Compound & Space group & Case & Functional & Remark & Result & experiment \\
\hline
PdSi & Pm-3m & - & SCAN & doubtful: it includes the strain energy of another functional's geometry & formation energy per atom -0.27 eV atom⁻¹ & PdSi (Pnma): formation enthalpy -54 kJ/mol \\
Sr$_4$MoFe$_3$O$_{12}$ & No. 123 & under uniaxial strain of +3% in the [100] direction, other dimensions fixed & DFT-PBEsol & doubtful & energy difference ΔE with respect to the unstrained lattice 7.625 meV atom⁻¹ & - \\